Q: What does PBEsol give for a (010)-oriented film of FeCo (approximately 10 Å thick, {110} in cubic notation, with copper replacing the outermost iron)?
A: The mean density of states in a window of roughly ±0.2 eV centred on EF is 0.996 states/eV per atom, the spin polarization ratio near the Fermi energy is -61.99 % and the highest spin magnetic moment among all atomic sites is 2.618 Bohr magnetons.

Q: What does LDA give for the β-Sn(101) surface [I4₁/amd] (11.3 Å thick film)?
A: The mean density of states in a window of roughly ±0.2 eV centred on EF is 0.431 states/eV per atom.

Task: estimate the PBEsol result for the AlB₂(112̄0) surface [P6/mmm] (6.0 Å thick film).
Answer: mean density of states in a window of roughly ±0.2 eV centred on EF 0.232 states/eV per atom

Q: What does PBEsol give for a (111) film of CoSi2 (about 9 Å thick, with V for the outermost Si)?
A: The mean density of states in a window of roughly ±0.2 eV centred on EF is 0.497 states/eV per atom.

Q: What does LDA give for the NiCoTiSi₂(100) surface [I4̄m2] (5.4 Å thick film)?
A: The mean density of states in a window of roughly ±0.2 eV centred on EF is 1.167 states/eV per atom.

Task: estimate the r2SCAN result for B2 ScMg.
Answer: mean density of states in a window of roughly ±0.2 eV centred on EF 1.069 states/eV per atom and mean carrier speed at the Fermi energy 3.614 10⁵ m/s

Task: estimate the LDA result for the GeCSi₆(010) surface [Cm] (9.1 Å thick film).
Answer: mean density of states in a window of roughly ±0.2 eV centred on EF 0.271 states/eV per atom

Task: estimate the r2SCAN+rVV10 result for a 2D sheet of In₂Te₃ [R3̄m] (3 monolayers).
Answer: mean density of states in a window of roughly ±0.2 eV centred on EF 0.244 states/eV per atom

Q: What does LDA give for a (101̄0)-oriented film of NbTa₂P₃ (~10 Å thick ({11-20} of the parent hexagonal lattice), outermost Ta replaced by W)?
A: The mean density of states in a window of roughly ±0.2 eV centred on EF is 0.639 states/eV per atom.

Task: estimate the WC result for YSi₂ [P6/mmm].
Answer: mean density of states in a window of roughly ±0.2 eV centred on EF 0.614 states/eV per atom

Task: estimate the PBEsol result for ordered PtGe₀.₅Si₀.₅ [Pmn2₁].
Answer: mean density of states in a window of roughly ±0.2 eV centred on EF 0.235 states/eV per atom

Q: What does PBEsol+SOC give for WGeSi [Cmcm] (remark: doubtful)?
A: The mean density of states in a window of roughly ±0.2 eV centred on EF is 0.139 states/eV per atom.

Task: estimate the r2SCAN result for the Mn₂SrAs₂(112̄0) surface [P3̄m1] (5.9 Å thick film) (remark: not the ground state).
Answer: mean density of states in a window of roughly ±0.2 eV centred on EF 0.500 states/eV per atom, spin polarization ratio near the Fermi energy 51.47 % and highest spin magnetic moment among all atomic sites 3.407 Bohr magnetons

Task: estimate the PBEsol result for the β′-ZnCu(110) surface (6.2 Å thick film).
Answer: mean density of states in a window of roughly ±0.2 eV centred on EF 0.361 states/eV per atom

Q: What does PBE give for the PbTi₃(0001) surface [P6₃/mmc] (9.5 Å thick film)?
A: The mean density of states in a window of roughly ±0.2 eV centred on EF is 1.506 states/eV per atom.

Task: estimate the PBEsol result for the (11-20) surface of CoPd [P-6m2] (5.3 Å film).
Answer: mean density of states in a window of roughly ±0.2 eV centred on EF 1.341 states/eV per atom, spin polarization ratio near the Fermi energy -80.95 % and highest spin magnetic moment among all atomic sites 2.069 Bohr magnetons